{"compound": "Gd₂EuO₃", "space_group": "Imm2", "method": "GGA-PBE", "magnetic moment per atom [μB per atom]": 0.00}